CaMg2Al2Se6 in P1 by HSE06 hybrid DFT (remark: doubtful: the cell and its end members may not have kept one structure) → energy of mixing from Mg3Al2Se6 and Ca3Al2Se6 in the R3 structure 14.89 meV/atom